Calculated properties

Q: What does rev-vdW-DF2 give for the reaction MoBr4* → MoBr3* + Br* on Mo(110) precovered with 10.7 CO per nm² (1.12 nm² cell) (remark: this method missed its lab check on clean surfaces' barriers; it may split as it lands; a ligand has nearly left the adsorbed molecule)?
A: The forward barrier E_a,fwd, referenced to the adsorbed reactant is 0.33 eV.

Q: What does r²SCAN+rVV10 give for the band of the antisymmetric C-H stretch of CH3 bonded to N (the lower in wavenumber of 2 such; one mode per cell) at the reacting site after the step O-HfCl3* + MeNH2 → O-HfCl2(NHMe)* + HCl (earlier: HfCl4 binds at O-H and loses Cl as HCl) on α-cristobalite SiO2(101) with 4.9 single silanols per nm² (1.6 nm² cell) (remark: the product may have lower forms)?
A: The average bond length for the stretching mode is 1.094 Å and the k_∥ (Cartesian, interatomic, along the bond) is 29.5 eV/Å².

Task: estimate the LAK with a full core hole on r²SCAN geometries result for an O atom (neighbours Ga at 1.81 Å (which has 4 O), Ga at 1.96 Å (5 O), In at 2.08 Å (6 O)) in amorphous In-Ga-O with In:Ga = 2:1 (defect-free, melt-quenched sample 1, broadened by 1 eV, energy scale aligned to the experimental peak of ZnO) (remark: such values missed their lab check; a learned potential made the glass).
Answer: oxygen K-edge XAS onset (0.25 Mb cross-section threshold) 531.99 eV, absorption-weighted mean photon energy ⟨E⟩ at the O K edge from 528 to 548 eV 538.71 eV, energy of the 1st of 2 peaks in the oxygen K-edge X-ray absorption spectrum 533.8 eV and position of the 2nd of 2 oxygen K-edge absorption peaks 539.9 eV

Q: What does RPBE on rescaled r²SCAN geometries give for cleavage along a (100) plane doped with P at Cu sites in Cu in Fm-3m (1 P per 4 primitive in-plane unit cells (planar density 3.92 × 10¹⁴ cm⁻²), electrically neutral cell, fracture plane between layers initially 1.79 Å apart) (remark: not checked against measurements)?
A: The Griffith work of fracture after relaxation (both fracture surfaces together) is 2.09 J m⁻².

Task: estimate the r²SCAN+rVV10 result for the etch step (*Ge)SiHCl2 + HF(g) → *GeH + SiHCl2F(g) (HF breaking the last Si-Ge back bond) on Ge(111), with one H on each top Ge atom (1.25 nm² cell) (remark: not checked against measurements).
Answer: pre-reaction adsorption energy (negative = favorable) -0.23 eV, reaction energy from separated reactants to separated products -0.98 eV, ΔE (separated reactants → adsorbed products) -1.20 eV and desorption energy E_des of the volatile product 0.23 eV

Q: What does optB88-vdW//rev-vdW-DF2 give for AlH3(N(CH3)3) adsorbed on Al/Sc-terminated Al3Sc(111) precovered with 7.7 Br per nm² (A = 1.16 nm²) (remark: the same calculation in rev-vdW-DF2 missed its lab check on clean surfaces; an adsorbed state may be short-lived; only a state on top of the layer, and a chemisorbed one may have been missed; it may split as it lands)?
A: The energy of adsorption (negative = exothermic) is -0.53 eV.

Q: What does DFT-HSE06 give for Ta at an interstitial site in ZB GaAs (μ_tot(q = +2) = 3 μB, μ_tot(q = +1) = 2 μB) (remark: such energies were too low in their lab check)?
A: The E_em for electron capture at q = +2 (vertical, if radiative) is 0.27 eV, the Franck-Condon photoionization energy for electron release from charge +1 is 0.66 eV, the vertical emission energy for recombination of a valence band hole with the defect in charge state +1 is 0.68 eV and the vertical valence-band-to-defect transition energy, initial charge +2 is 1.07 eV.

Task: estimate the HSE06 ΔSCF on r²SCAN+rVV10 geometries result for a surface Zr atom (bonded to 6 O, and to N of the adsorbate; 1.6 Å below the adsorbate-free surface's top heavy atom) beside intact adsorbed NH3 on hydroxyl-covered monoclinic ZrO2(-111) with a bridging OH density of 4.5 × 10¹⁴ cm⁻² (surface concentration Γ = 0.75 nm⁻²) (remark: its lab check passed, but had no case like this; its calibration, in a metal, may not carry over; a bond of the surface opens; less sure for a transition metal in a compound).
Answer: binding energy E_b of the zirconium 3d5/2 level with respect to the vacuum level of the surface without adsorbates (calibrated to one measured line) 185.77 eV

Task: estimate the r²SCAN+rVV10 result for initially clean Nb(110) after adsorption of 13.0 Br atoms per nm² (cell area 0.92 nm²) (remark: a rebuilt layer, which a real surface needn't reach).
Answer: back-bond scission count per cell 6

Task: estimate the transition-state theory on rev-vdW-DF2 result for a lone Sn adatom on the H-terminated diamond(111) surface, one H per top-layer C atom (remark: the same calculation in r2SCAN+rVV10 missed its lab check on barriers; the search for paths was incomplete; a saddle lies slightly off the traced path; the prefactor is assumed, and may be tenfold off; only a scale, as the barrier is under 3 kT).
Answer: k_hop per path along the easiest direction (T = 25 °C) 5.1e+12 s⁻¹, k_hop per path along the easiest direction (T = 100 °C) 6.7e+12 s⁻¹, k_hop per path along the easiest direction (T = 250 °C) 9.8e+12 s⁻¹ and k_hop per path along the easiest direction (T = 400 °C) 1.3e+13 s⁻¹

Task: estimate the HSE06 (partly with r²SCAN force constants) + T-matrix and Boltzmann transport result for Mg on the Sn site in cassiterite (SnO2) (charge state -1, 1 unpaired electron, free-carrier scattering neglected, defect concentration 1×10²⁰ cm⁻³, directionally averaged) (remark: the same calculation in r2SCAN missed its lab check on dopants that give free carriers; the defect's scattering is probably a little low; leaves out scattering by the defect's spin or reorientation; the change in the bonds probably reaches beyond the atoms calculated).
Answer: phonon thermal conductivity degradation (T = 300 K) 30 % and defect contribution to the thermal resistivity at 300 K 9.1 m K/kW

Q: What does rev-vdW-DF2 with spin-orbit coupling give for a bilayer of MoSiGeN4 (N-Si-N-Mo-N-Ge-N from the bottom) on MoSiGeN4 (N-Ge-N-Mo-N-Si-N from the bottom) in AbBcBbA BaAcAaB stacking (stacking listed bottom to top, anions in uppercase) (remark: not checked against measurements)?
A: The absolute Γ-point VBM position (referenced to the vacuum above) is -5.903 eV, the fraction of the VBM probability density in layer 1 from the bottom is 50 %, the fraction of the VBM probability density in layer 2 from the bottom is 50 %, the E_C(K) − E_vac,top is -4.592 eV, the wavefunction weight on layer 1 from the bottom at the conduction band edge E_c is 50 % and the wavefunction weight on layer 2 from the bottom at the conduction band edge E_c is 50 %.

Task: estimate the DFT-HSE06 result for the complex formed by Ag on the Zn site and a Zn vacancy in B4 ZnO (charge +1, spin 1, about C1 symmetry, nucleus: O with 3 Zn at 1.92 to 1.93 Å, 3.45 Å from the atom with the most spin) (remark: the ground state is unsure).
Answer: smallest-magnitude principal value of the ¹⁷O hyperfine tensor -1.58 MHz, ¹⁷O principal hyperfine coupling constant (middle by magnitude) -2.71 MHz, ¹⁷O HFC principal value A_ii (greatest in magnitude) -13.9 MHz and core spin-polarisation contribution to A_iso(¹⁷O) 4.38 MHz

Task: estimate the r²SCAN+rVV10 result for a surface Si atom (bonded to 3 N, and to C of the adsorbate; 0.2 Å below the adsorbate-free surface's top heavy atom) beside intact adsorbed Pt(MeCp)Me3 on bare β-Si3N4(0001) (coverage 0.67 per nm²) (remark: the surface is metastable, as it has a lower form; partly dissociated, with a bond stretched by over 18%; at best metastable, as a reacted form is lower).
Answer: min. Si-N bond distance 1.68 Å, length of the longest silicon–nitrogen bond 1.81 Å and d(Si–C_ads) 1.89 Å

Task: estimate the RPBE on r²SCAN+rVV10 geometries result for a shorted capacitor of polar (Pca21) HfO2 (001) between Mo(110) electrodes (8 cation planes thick, bcc Mo strained to fit the film, abrupt single-domain model, polarization counted from cubic fluorite, with 1/2 O removed and 1/2 N added for each outermost cation at its top interface) (remark: not checked against measurements).
Answer: up-minus-down polarization difference in n-type SBH, averaged over both electrodes -0.52 eV and ΔE (P_up state minus P_down state) 0.10 J m⁻²

Q: What does RPBE give for a 3-atom Nb cluster on Rh(111) (lowest form found, unreacted with the surface) (remark: the same calculation in r2SCAN+rVV10 missed its lab check)?
A: The cluster binding energy per atom vs. separated adatoms on the surface (positive = bound) is -0.23 eV, the binding energy of one atom to the rest of the adsorbed cluster, relative to an isolated adatom (positive if bound) is -0.34 eV, the formation energy per metal atom (reference: bulk metal) is 0.24 eV and the cluster binding energy per atom with respect to atoms in vacuum (> 0 if bound) is 6.14 eV.

Task: estimate the harmonic transition-state theory on optB88-vdW//rev-vdW-DF2 result for the reaction HCOOH* → CHOH* + O* on Ru(10-15) precovered with 1.8 PhEt per nm² (1.69 nm² cell, PhEt: ethylbenzene) (remark: the same calculation in rev-vdW-DF2 missed its lab check on clean surfaces' barriers; an adsorbed state may be short-lived).
Answer: log10(k_f/s⁻¹) at 200 °C 4.8, log10(k_f/s⁻¹) at 300 °C 6.2 and log10(k_f/s⁻¹) at 400 °C 7.1

Task: estimate the PBE0-D3(BJ) on r²SCAN+rVV10 geometries result for the reaction Si-CH3 + HBr → Si-Br + CH4 of one molecule with one Si-CH3 bond in organosilicate glass (SiCOH) with one methyl group to three Si (modelled as Si30C10O55H30) (at one 1.83 Å bond picked as typical, with the attacked Si bonded to 3 O and 1 C, and the leaving C to 3 H and 1 Si at angles of 109°, 111° and 112° to the bond) (remark: the same calculation in r2SCAN+rVV10 missed its lab check on reaction energies; the glass is a bond-switching model).
Answer: reaction energy (relative to the gas-phase molecule and pristine glass, by-product in the gas phase, negative if exothermic) -0.91 eV

Task: estimate the r²SCAN+rVV10 result for antipolar orthorhombic (Pbca) Hf0.25Zr0.75O2 with La on 12.5% of the cation sites and compensating vacancies on 3.12% of the O sites (stress-free, one quasi-random Zr21Hf7La4O62 cell) (remark: not checked against measurements).
Answer: shortest cell edge in the pseudocubic setting 5.086 Å, intermediate pseudocubic lattice constant 5.169 Å and largest of the three pseudocubic cell lengths 5.300 Å

Q: What does DFT-HSE06 give for a Si atom (bonded to 3 O at 1.59 to 1.61 Å and 1 F at 1.63 Å; bonded to the added F; 1.3 Å into the amorphous SiO2 from the interface) at an O vacancy with added 2 F (charge 0; 0.5 Å into the amorphous HfO2 from the interface) in a stack of a-HfO2 on a-SiO2 (remark: one small model of the interface; includes a wider rearrangement of the stack)?
A: The q_Si (IAO, ground state) is 1.86 e.

Task: estimate the DFT (LDA) result for polar orthorhombic (Pca21) HfO2 with Er on 6.25% of the cation sites and compensating vacancies on 1.56% of the O sites ((001) film at 0% biaxial strain, one quasi-random Hf30Er2O63 cell, uniform polarization reversal with oxygen crossing the cation planes, through Pbcm) (remark: the same calculation in r2SCAN+rVV10 missed its lab check; real films switch at far lower fields).
Answer: forward intrinsic coercive field (maximum-slope estimate from the switching path) 19.6 MV/cm and E_c,int from the path's maximum slope, backward direction 19.2 MV/cm

Q: What does DFT-PBEsol give for a 4-atom Mg cluster on bare Si(100), with buckled dimers (p(2×2)) (lowest form found, unreacted with the surface) (remark: the same calculation in r2SCAN+rVV10 missed its lab check; may include a change of the surface itself)?
A: The cluster binding energy per atom vs. separated adatoms on the surface (positive = bound) is 0.13 eV and the binding energy of one atom to the rest of the adsorbed cluster, relative to an isolated adatom (positive if bound) is 0.49 eV.

Task: estimate the HISS result for H interstitial close to the Si(111)/Si3N4 interface (depth 5.8 Å into Si measured from interface 1, 2 Si neighbours bonded at charge +1, 1 Si at charge -1, Fermi energy at the Si VBM, H2-molecule reference) (remark: one site in one model; not checked against measurements).
Answer: ΔH_f (q = +1) 0.52 eV, ΔH_f (q = 0) 1.67 eV and ΔH_f (q = -1) 2.77 eV

Q: What does DFT-r2SCAN give for cubic SrTiO3 (Pm-3m) with Sn/(Sn+Ti) = 6.25% (1.0×10²¹ cm⁻³) (neutral dopants arranged periodically, fixed undoped r2SCAN cell, without spin-orbit interaction) (remark: not checked against measurements; forms that distort the whole host were lower)?
A: The impurity scattering potential for electrons (rms matrix element times cell volume) at q = 0.80 Å⁻¹ and 0.09 eV from the conduction band edge is 120 eV Å³.